First-principles data

Sc2GaAlN4 [P4/mmm], +2.4% biaxial strain in the (001) plane
functional: DFT-r2SCAN
mean atomic volume: 10.6 Å^3/atom

CoNiGeSi3 [R3m, No. 160], +0.8% uniaxial strain parallel to [0001]
functional: DFT-PBEsol
mean atomic volume: 13.2 Å^3/atom